Simulation summary

Calculations on the Ir interstitial (Irᵢ) in diamond cubic Si (charge 0, spin 1/2, about Cs symmetry, nucleus: Ir with 6 Si at 2.33 to 2.44 Å, part of the defect, 2.33 Å from the atom with the most spin) with PBEsol on HSE06 geometries (remark: transition-metal guests' couplings missed their lab check; the orbital term is left out, and may be large; the isotropic part lacks core polarization) yield an axial ¹⁹³Ir hyperfine coupling b (A∥ = a + 2b) of -2.72 MHz.